thermal ALD of TiSi2 on Si-terminated C49-TiSi2(021) (axes a < c < b) from Ti(N(CH3)2)4, then SiH3N(CH3)2, doses: 10 Pa for 2 s then 100 Pa for 10 s, with 5 s purges; a mean-field microkinetic model on rev-vdW-DF2 (worse than guessing on published processes) (remark: this model missed its lab check; the model has no sink for the precursor's carbon, so any that stays limits growth; no growth of TiSi2, with solid Si3N4 favoured; that may be false, as this functional puts deposition too far uphill; not yet steady); net Si growth per cycle (100 °C) 0.0071 atoms/nm²; net Ti growth per cycle (100 °C) 0.00 atoms/nm²
otherwise H-covered Ge(110), band of the symmetric Si-H stretch of SiH3 bonded to Ge (one mode per cell) at the reacting site after the step SiH4(g) → SiH3* + H* (at two bonded surface atoms (bare Ge and bare Ge)), 1.4 nm² cell; GGA-PBEsol (remark: the product may have lower forms); mean length of the stretching bonds 1.501 Å
all-amorphous Al2O3-on-InGaZnO4 stack, model's 4 O atoms bonded to two Ga, one In and one Zn in the amorphous InGaZnO4 in a stack; PBEsol on HSE06 geometries (remark: atoms' shifts narrowly missed their lab check; one small model of the interface); mean initial-state O 1s binding-energy shift (relative to the mean line inside the amorphous InGaZnO4) 0.01 eV; lowest initial-state O 1s binding-energy shift (relative to the mean line inside the amorphous InGaZnO4) -0.16 eV; highest initial-state O 1s binding-energy shift (relative to the mean line inside the amorphous InGaZnO4) 0.24 eV
amorphous In-Ga-O with In:Ga = 1:1, Ga atom (bonded to 4 O at 1.81 to 1.87 Å), quenched structure 4, no defects; LAK on r2SCAN geometries (remark: such values missed their lab check; a learned potential made the glass); quadrupole coupling C_Q of ⁷¹Ga -12.1 MHz
aqueous germanium–hydrogen bond oxidation in the Ge(GeH3)2(SiH3)–H cluster model of SiGe with H2O2 as the oxidant, one-step oxidation pathway at c_etchant = 1 M, model with 3 additional explicit H₂O; LC-ωPBE-D3(BJ)/SMD//B3LYP-D4 (remark: this method missed its lab check; the change with temperature is unreliable; B3LYP-D4 and ωB97M-V disagree, so the saddle may be misplaced; ωB97M-V's barriers for Ge and SiGe are far above those from measured etch rates); log10 of the Eyring rate per bond in s⁻¹ (80 °C, 1 mol/L of etchant) -14.9
interstitial Al in amorphous TaC, starting positions at the largest voids, after relaxation, mean over sites; PBEsol on r2SCAN geometries (remark: not checked against measurements; a learned potential made the glass; the glass settled further at some sites); solution energy (against bulk Al) -0.75 eV
amorphous indium gallium zinc oxide with an atomic ratio of In:Ga:Zn = 5:1:6, Zn atom (bonded to 4 O at 1.96 to 2.05 Å), quenched structure 3, no defects; LAK on r2SCAN geometries (remark: such values missed their lab check; a learned potential made the glass); quadrupole coupling C_Q of ⁶⁷Zn 13.2 MHz
wurtzite gallium nitride, magnesium atom occupying a gallium lattice site paired with a vacancy on the nitrogen sublattice, charge +1, spin 1/2, about Cs symmetry, nucleus: N with 4 Ga at 1.90 to 1.97 Å, 1.9 Å from the atom with the most spin, mean of 2 alike; DD-PBE0 on HSE06 geometries (remark: this charge is never the stable one); isotropic ¹⁴N hyperfine coupling a 5.29 MHz; axial ¹⁴N hyperfine coupling b (A∥ = a + 2b) 1.62 MHz; quadrupole coupling eQVzz/h of ¹⁴N 0.72 MHz; net spin on the atom (in its Voronoi cell) 0.031 electrons
amorphous SiO2 surface bearing 4.1 OH groups per nm², trichloro(cyclopentadienyl)hafnium adsorbed on a full inhibitor layer of (dimethylamino)trimethylsilane (bound by SiMe3(NMe2) + H* → SiC3H9* + C2H7N; 2.8 per nm²), 1.45 nm² periodic slab model; r2SCAN+rVV10 (remark: not checked against measurements; one patch of a glass that a learned potential made; the slab has a lower form); molecular adsorption energy (negative if bound) -0.57 eV
amorphous In-Ga-Zn oxide (In:Ga:Zn = 10:1:1), O atom (bonded to 4 In; to 3 In without the defect; 2.66 Å from the defect) at interstitial H (charge -1; as H on metal; nearest metals In at 1.8 Å, In at 2.1 Å, In at 2.8 Å, In at 2.8 Å and In at 2.8 Å); LAK on r2SCAN geometries (remark: such values missed their lab check; a learned potential made the glass; usually not the lowest form at this charge); quadrupole coupling C_Q of ¹⁷O 2.57 MHz
hydroxylated m-HfO2(-111) slab with 2.3 singly coordinated and 2.3 bridge-bonded OH groups per nm² of surface, surface O atom (bonded to Hf, and to Hf of the adsorbate; accepting an H bond from O; 0.1 Å above the adsorbate-free surface's top heavy atom) beside the adsorbed product of the step O-H* + Hf(MeCp)2Me(OMe) → O-Hf(MeCp)2Me* + MeOH, coverage 0.76 × 10¹⁴ cm⁻²; r2SCAN+rVV10 (remark: the product may have lower forms); bond length O-Hf 2.00 Å; bond length O-Hf (to the adsorbate) 1.95 Å; hydrogen-bond length from H to its acceptor (accepted from O) 2.05 Å
amorphous Al2O3 surface bearing 7.2 OH groups per nm², methylsilane adsorbed, 1.11 nm² periodic slab, gas held at 10 Pa; transition-state theory on rev-vdW-DF2//r2SCAN+rVV10 (remark: not checked against measurements; includes a surface proton's move; one patch of a glass that a learned potential made; the slab has a lower form); log10 of the equilibrium fractional coverage by the intact molecule, ignoring reactions (250 °C) -8.0
antipolar orthorhombic (Pbca) HfO2 with Y on 6.25% of the cation sites and compensating vacancies on 1.56% of the O sites, stress-free, one quasi-random Hf30Y2O63 cell; HSE06 on r2SCAN+rVV10 geometries (remark: not checked against measurements); highest filled level relative to the polar Pca21 phase's (aligned at the anions) -0.12 eV; lowest empty level relative to the polar Pca21 phase's (aligned at the anions) 0.42 eV
gaseous CoCl(CO)3, name: tricarbonylchlorocobalt; PBE0-D3(BJ)//ωB97X-D3(BJ) (remark: not checked against measurements; a ground state's spin is unsure); vertical ionization energy 8.90 eV; adiabatic ionization energy 8.46 eV; adiabatic electron affinity 1.93 eV
bare RuAl(110), Cl atom (bonded to Al and 2 Ru of the surface; one of 2 alike) of reacted Cl2 (split into 2 × Cl (on Al and Ru)), coverage 1.00 per nm²; PBEsol ΔSCF on r2SCAN+rVV10 geometries (remark: not checked against measurements; other products may be lower); core-level Cl 2p3/2 binding-energy shift (relative to Cl bonded to Cl in gaseous Cl2, after adding the adsorbate-free surface's work function) -4.08 eV
antipolar orthorhombic (Pbca) ZrO2 doped with 6.25 cat.% Ti, epitaxial constraint: polar phase (001), biaxial strain -2%, orientation of lowest energy for this phase, 1 SQS, Zr30Ti2O64; r2SCAN+rVV10 (remark: not checked against measurements); shortest edge of the pseudocubic cell 4.940 Å; middle edge of the pseudocubic cell 5.159 Å; longest edge of the pseudocubic cell 5.243 Å